Calculated properties

Cd₇S₆Se in R3m, No. 160 by PET-OMAD-S (machine-learned potential) => elastic stiffness coefficient c44 13.78 GPa